Simulation summary

Compound & Space group & Theory & Remark & ΔE$_{f}$ [eV atom⁻¹] & experiment \\
\hline
MgSn$_{3}$O$_{4}$ & I4mm & optB88-vdW & - & -1.69 & - \\
Y4SiGe3O14 & Pm & PBEsol & - & -2.81 & - \\
Mg2Si & P4/nmm & LAK & - & 0.00 & Mg2Si (cubic, Fm-3m): formation enthalpy = -63.59 kJ/mol \\
ZnTi & P4/nmm & mBEEF & doubtful: it includes the strain energy of another functional's geometry & -0.17 & - \\